Simulation summary

According to DFT-r2SCAN, PtCrB [Cmcm] has an unscreened Drude plasma energy of 3.08 eV, an unscreened plasma energy (minimum over polarisation directions) of 1.64 eV, a lowest volume plasmon energy Ep of 17.24 eV, a −ε1/ε2 at 633 nm of 0.27, a solar absorptance of an opaque sample of 35 % and a visible light transmittance of a 10 nm film of 20 %.
At the DFT-r2SCAN level, Zn3Ag2Mg3 [Pmmm] shows an unscreened Drude plasma energy of 7.59 eV, an unscreened plasma energy (minimum over polarisation directions) of 7.07 eV, a lowest volume plasmon energy Ep of 10.51 eV, a −ε1/ε2 at 633 nm of 1.1, a solar absorptance of an opaque sample of 19 % and a visible light transmittance of a 10 nm film of 16 %.
At the DFT-r2SCAN level, Ga2Ag2Sc [R-3m] shows an unscreened Drude plasma energy of 4.97 eV, an unscreened plasma energy (minimum over polarisation directions) of 4.26 eV, a lowest volume plasmon energy Ep of 12.20 eV, a −ε1/ε2 at 633 nm of 0.20, a solar absorptance of an opaque sample of 39 % and a visible light transmittance of a 10 nm film of 28 %.
According to DFT-r2SCAN, CuNi3Nb2 [P63/mmc] has an unscreened Drude plasma energy of 2.93 eV, an unscreened plasma energy (minimum over polarisation directions) of 2.87 eV, a lowest volume plasmon energy Ep of 16.86 eV, a −ε1/ε2 at 633 nm of 0.37, a solar absorptance of an opaque sample of 34 % and a visible light transmittance of a 10 nm film of 17 %.
According to r2SCAN+rVV10, SnAgSb2Te4 [P2/m] has an unscreened Drude plasma energy of 5.36 eV, an unscreened plasma energy (minimum over polarisation directions) of 5.06 eV, a lowest volume plasmon energy Ep of 15.49 eV, a −ε1/ε2 at 633 nm of 0.48, a solar absorptance of an opaque sample of 27 % and a visible light transmittance of a 10 nm film of 11 %.
According to DFT-r2SCAN, HfCaAsP [R3m] has an unscreened Drude plasma energy of 2.08 eV, an unscreened plasma energy (minimum over polarisation directions) of 1.71 eV, a lowest volume plasmon energy Ep of 17.25 eV, a solar absorptance of an opaque sample of 58 %, a visible light transmittance of a 10 nm film of 36 % and a hyperbolic spectral bandwidth Δ(ħω) of 0.00 eV.
According to DFT-r2SCAN, Ga2Mo2Ti [P4/mbm] has an unscreened Drude plasma energy of 2.14 eV, an unscreened plasma energy (minimum over polarisation directions) of 1.96 eV, a lowest volume plasmon energy Ep of 19.50 eV, a solar absorptance of an opaque sample of 47 %, a visible light transmittance of a 10 nm film of 21 % and a hyperbolic spectral bandwidth Δ(ħω) of 0.00 eV.
At the DFT-r2SCAN level, Y4SbPS2 [P2/m] shows an unscreened Drude plasma energy of 4.02 eV, an unscreened plasma energy (minimum over polarisation directions) of 3.66 eV, a lowest volume plasmon energy Ep of 1.64 eV, an above-plasmon transparency window width of 0.00 eV, a solar absorptance of an opaque sample of 58 % and a visible light transmittance of a 10 nm film of 61 %.